Crystal  Space group  System  Functional  Remark  Result
Gd-substituted Pbca HfO2 (antipolar orthorhombic), Gd/(all cations) = 6.25%, compensating O vacancy site fraction = 1.56%  -  in-plane lattice fixed to the polar phase's (001) plane at -1% biaxial strain, most stable orientation of this phase, one Hf30Gd2O63 special quasirandom structure  DFT-PBEsol  not checked against measurements  shortest lattice parameter of the pseudocubic cell 4.986 Å; intermediate pseudocubic lattice parameter 5.103 Å; max(a_pc, b_pc, c_pc) 5.194 Å
the reaction RhH(PF3)4* → Rh(PF3)4* + H* on Rh(111) precovered with 7.6 H per nm²  -  1.57 nm² cell  harmonic transition-state theory on RPBE//rev-vdW-DF2  may be too fast, as any rise to the separated fragments isn't counted  log10 of the reactive sticking coefficient at 300 °C, neglecting site blocking by the layer -19.5
polar Pca2₁ orthorhombic ZrO2  -  film constrained in plane to the (101) net of the polar phase, biaxially strained by -1%, in its own energetically favored orientation  r2SCAN+rVV10  -  effective coordination number of Zr 6.8; mean bond length of zirconium atoms 2.140 Å; effective coordination number of O 3.4; mean bond length of oxygen atoms 2.138 Å
Cu  Fm-3m, #225  cleavage through a sheet of Mn on Cu sites in the (111) plane, Γ_Mn = 6.03 nm⁻² (1 per 3 primitive 2D cells), cell charge q = 0, cleaved between atomic planes spaced by 2.06 Å  r2SCAN+rVV10 on r2SCAN geometries  not checked against measurements  W_sep(with Mn) − W_sep(pure) per Mn atom for rigid cleavage -0.04 eV; ideal cleavage strength (rigid separation, estimated at the opening where the r2SCAN stress peaks) 23.8 GPa; relative change in peak traction compared with the pure crystal, estimated at the r2SCAN peak opening -1.0 %
hydroxylated (101) face of α-cristobalite SiO2 with 4.9 OH nm⁻² present as single silanols  -  band of the antisymmetric Al-O stretch of OH bonded to Al (one mode per cell) at the reacting site before the step Al-O-H* + HfCl4 → Al-O-HfCl3* + HCl (earlier: AlMe3 monomer binds at O-H and loses Me as CH4, then H2O replaces the grafted group's Me with OH, releasing CH4 (twice)), 1.6 nm² per periodic cell  DFT-PBEsol  such values missed their lab check in r2SCAN+rVV10  harmonic vibrational wavenumber ν̃ 853 1/cm
the aqueous cleavage of the Ge-Si bond of GeH2(SiH3)-SiH3 (a cluster model of SiGe) by OH⁻  -  1 further explicit water, etchant at 1 mol/L, direct path with no adduct  ωB97M-V/SMD//B3LYP-D4  this method missed its lab check; with so few waters the separated reactants lie too high, so the etchant seems too reactive  ΔG(separated reactants → reactant complex) at 25 °C 26.5 kJ mol⁻¹; relative Gibbs free energy of TS1 (Ge-O bond making, Ge-Si bond breaking, 25 °C, separated reactants = 0) 83.7 kJ mol⁻¹; ΔG(INT) relative to isolated reactants (bond cleaved, new group on central atom, T = 25 °C) 75.8 kJ mol⁻¹; G_rel of the 2nd TS (H transfer, 25 °C, reference: reactants at infinite separation) 96.7 kJ mol⁻¹; ΔG of the product complex vs. separated reactants (25 °C) 23.2 kJ mol⁻¹
beta-Ga2O3  C2/m, #12  complex formed by a Mg-on-Ga substitution and a C-on-O substitution, charge +2, spin 1/2, on the O site with 3 Ga at a mean 1.91 Å and the Ga site with 6 O at a mean 2.00 Å, about C1 symmetry, nucleus: C with 2 O at 1.37 to 1.40 Å and 1 Ga at 2.01 Å, part of the defect and with the most spin  PBEsol on HSE06 geometries  -  isotropic HFCC for ¹³C 90.2 MHz; anisotropic ¹³C HFC A_aniso (A∥ = A_iso + 2A_aniso) 61.9 MHz; atomic spin population (Voronoi partitioning) 0.585 electrons
gas-phase ligand exchange NbCp(CO)4 + Al(CH3)3 → Nb(CH3)(CO)4 + Al(CH3)2Cp  -  -  transition-state theory with Eckart tunneling on PW6B95-D3(BJ)//ωB97X-D3(BJ)  not checked against measurements; part of the path wasn't followed, so the barrier may be higher  decadic logarithm of the reaction rate constant in cm³ per molecule per second at 100 °C in the high-pressure limit -42.2; decadic logarithm of the reaction rate constant in cm³ per molecule per second at 200 °C in the high-pressure limit -35.0; decadic logarithm of the reaction rate constant in cm³ per molecule per second at 300 °C in the high-pressure limit -30.9; decadic logarithm of the reaction rate constant in cm³ per molecule per second at 400 °C in the high-pressure limit -28.6
HfZrO4  P21  interstitial Ag, an ordered alloy  DFT-HSE06  -  distance between Ag and its nearest neighbor O in the +3 charge state 1.92 Å; distance between Ag and its nearest neighbor O in the +2 charge state 2.00 Å; distance between Ag and its nearest neighbor O in the +1 charge state 2.10 Å
Rh-Al compound RhAl  Pm-3m, #221  vacancy-mediated migration of Cd, substituting for Rh, as a complex with a vacant Rh site  RPBE on r2SCAN geometries  not checked against measurements; an upper bound; activation energies built on it missed their lab check  3D migration barrier 3.13 eV; highest saddle-point energy for solute jumps, relative to the most stable solute–vacancy pair 1.20 eV
hydrogen interstitial (H_i) in a-In-Sn-Zn-O with In:Sn:Zn = 4:1:1  -  mean across sites  DD-PBE0  a learned potential made the glass; not checked against measurements  E_c − E(+1/-1) (q = -1: hydride only) -1.07 eV
gaseous CHFBr2  -  name: dibromofluoromethane  G0W0@ωB97X-D3(BJ)//ωB97X-D3(BJ)  -  binding energy of the occupied level numbered 1 from the HOMO, degenerate sets counted once 10.8 eV; binding energy of the occupied level numbered 2 from the HOMO, degenerate sets counted once 11.3 eV; binding energy of the occupied level numbered 3 from the HOMO, degenerate sets counted once 11.9 eV; binding energy of the occupied level numbered 4 from the HOMO, degenerate sets counted once 13.5 eV; binding energy of the occupied level numbered 5 from the HOMO, degenerate sets counted once 14.3 eV; binding energy of the occupied level numbered 6 from the HOMO, degenerate sets counted once 17.4 eV
the gas-phase dissociative ionization e⁻ + Se(NMe2)(OH) → Se(OH) + NMe2⁺ (rearranged) + 2 e⁻  -  -  CCSD(T)//ωB97X-D3(BJ)  not checked against measurements  thermodynamic threshold (T = 0 K) 8.05 eV
amorphous In-Zn oxide (In:Zn = 1:3)  -  Zn atom (bonded to 4 O at 1.92 to 2.01 Å), defect-free, quenched sample 7  LAK on r2SCAN geometries  such values missed their lab check; a learned potential made the glass  ⁶⁷Zn quadrupolar coupling constant C_Q 14.7 MHz
La2Si2O7 in non-crystalline form  -  reaction La-O + H2S → La-SH + H-O of one molecule with one La-O bond, one 2.41 Å bond, chosen for its low-lying saddle point, between the attacked La (bonded to 7 O) and the leaving O (bonded to 1 Si and 2 La, at 97° and 121° to the bond)  PBE0-D3(BJ) on r2SCAN+rVV10 geometries  the same calculation in r2SCAN+rVV10 missed its lab check on reaction energies; a learned potential made the glass; other bonds change too; the search is unsure in glasses with a metal; the attacked bond doesn't fully break  reaction energy relative to the gas-phase molecule and the pristine glass (negative = exothermic) -0.88 eV
H/Ge(100)-(2×1) (1 ML, one H per dimer atom)  -  surface Ge atom (bonded to 3 Ge, and to Si of the adsorbate; 0.1 Å above the adsorbate-free surface's top heavy atom) beside the adsorbed product of the step Ge-H* + SiH(NMe2)3 → Ge-SiH(NMe2)2* + HNMe2, at a coverage of 0.78/nm²  r2SCAN ΔSCF on r2SCAN+rVV10 geometries  its lab check passed, but had no case like this; a 3p hole stands in for the 3d one; the product may have lower forms  binding energy E_b of the germanium 3d5/2 level with respect to the vacuum level of the surface without adsorbates (calibrated to one measured line) 33.52 eV; Ge 3d5/2 BE shift from the substrate signal -0.14 eV; Ge 3d5/2 CLS in the initial-state approximation, relative to the substrate peak -0.22 eV; core-hole screening contribution to the Ge 3d5/2 BE shift relative to the substrate signal 0.08 eV
a shorted capacitor of tetragonal (P4mm) BaTiO3 (001) on SrO-ended SrRuO3(001) and under Ag(001)  -  17 cation planes thick, ending in TiO2, cubic perovskite SrRuO3 and fcc Ag strained to fit the film, abrupt single-domain model, polarized away from the top interface, reached by spontaneous reversal from the opposite polarity, planes counted from the interface that the polarization points away from  r2SCAN+rVV10  not checked against measurements  layer-resolved density of states at E_F for cation layer 1 0.067 per eV per cation; layer-resolved density of states at E_F for cation layer 2 0.0024 per eV per cation; layer-resolved density of states at E_F for cation layer 3 0.011 per eV per cation; layer-resolved density of states at E_F for cation layer 4 0.00012 per eV per cation; layer-resolved density of states at E_F for cation layer 5 0.0066 per eV per cation; layer-resolved density of states at E_F for cation layer 6 6.9e-05 per eV per cation
the aqueous conversion of [Co(C2H2N3)(C2H3N3)(H2O)4]⁺ (octahedral, quartet, ligand bound by 2 ring N, protonated at ring N) to [Co(C2H3N3)2(OH)(H2O)]⁺ (tetrahedral, quartet, ligand bound by 2 ring N, protonated at ring N ×2)  -  balanced by liquid water; ligand, in any protonation state: 1,2,4-triazole  r2SCAN-D4/SMD//B3LYP-D4 with no outer waters  not checked against measurements  standard Gibbs free energy change at 25 °C 15.5 kJ mol⁻¹
interstitial H in amorphous Ga-Zn oxide (Ga:Zn = 1:5)  -  150-atom sample no. 2, Fermi level at the conduction band minimum, against ½H2  DD-PBE0  a learned potential made the glass; not checked against measurements; includes a lasting rearrangement of the glass  minimum E_form over sites (q = -1, hydroxyl next to 2 trapped electrons) -0.50 eV
clean Si(111)-(2×2) adatom–rest-atom surface  -  C atom (bonded to O and 2 C, and to Si of the surface) of intact adsorbed acetylacetone (enol), at a coverage of 0.65/nm²  r2SCAN on r2SCAN+rVV10 geometries  the real surface's full reconstruction is left out; at best metastable, as a reacted form is lower  atoms-in-molecules (AIM) charge on C in the ground state -0.01 e; Bader charge of C with the core hole (hole charge included) -0.79 e; adsorbate's uptake of Bader electrons in response to core ionisation (overstates the charge transfer) 0.41
HfF4(100) surface  -  ligand transfer F* + HCOOH → HCOO* + HF, which hands HCOO to a top Hf atom (originally bonded to 6 F), 1.52 nm² slab cell  ωB97M-V//r2SCAN+rVV10  r2SCAN+rVV10 missed its lab check on barriers  activation energy from the adsorbed state 1.26 eV; TS energy relative to separated reactants -0.47 eV; E_a,rev (from the adsorbed products) 0.68 eV
wurtzite GaN  P63mc  Li on Ga's site next to S on N's site, in its lowest form at each charge  DFT-r2SCAN  not checked against measurements  minimum eigenvalue of the elastic dipole tensor P(q = -1), electron chemical potential at the VBM (positive for a defect that expands the host) 11.4 eV; elastic dipole tensor, middle principal component, q = -1, E_F at VBM, positive if the defect expands the lattice 12.4 eV; largest principal value of the elastic dipole tensor in charge state -1 with the Fermi level at the VBM (positive for lattice expansion) 15.5 eV
S_O defect near the amorphous HfO2/1L MoS2 interface  -  a-HfO2 side, 0.9 Å from interface 2, site with 3 Hf nearest neighbors  HISS  one site in one model; a nearby site is lower; a lower state of another sort isn't counted; includes a wider rearrangement of the stack; not converged with the cell's size; the same calculation in HSE06 missed its lab check  U_eff = E(q+1) + E(q−1) − 2E(q) at q = +3 -1.37 eV; U_eff = E(q+1) + E(q−1) − 2E(q) at q = +2 2.10 eV
In-Ga-Zn oxide (amorphous, 10:1:1 metal atomic ratio)  -  O atom (bonded to 4 In at 2.12 to 2.38 Å), pristine, quenched model 6  r2SCAN with semicore states  such values missed their lab check; a learned potential made the glass  ¹⁷O quadrupolar coupling constant C_Q 1.49 MHz